r2SCAN with half a core hole gives an O atom (neighbours Ga at 1.85 Å (which has 5 O), Ga at 1.86 Å (4 O), Zn at 2.11 Å (5 O)) in glassy InGaZnO4 (defect-free, melt-quenched sample 3, broadened by 1 eV, energy scale aligned to the experimental peak of ZnO) (remark: not checked against measurements; a learned potential made the glass) a peak absorption cross section at the oxygen K edge (1st peak out of 2) of 1.01 Mb and an oxygen K-edge photoabsorption cross section at peak 2 of 2 of 1.30 Mb.